WTe2 (tungsten ditelluride), two-dimensional crystal by DFT (LDA) => conduction band minimum below the vacuum level 3.7 eV
CaPbF4(010) slab (P21/m), 3.8 Å thin film by PBEsol+D3 => conduction band minimum below the vacuum level 1.8 eV